First-principles data

HSE06 (partly with r2SCAN force constants) + T-matrix and Boltzmann transport run on ZnInGaO4 (R3m), Gd on In's site, ordered model, neutral, 1e20 defects/cm³ (remark: the same calculation in r2SCAN missed its lab check; the real, disordered material conducts heat much less well) finished: κ_lat perpendicular to c at 300 K = 25.1 W/m·K, phonon thermal conductivity parallel to the c-axis at T = 300 K = 16.6 W/m·K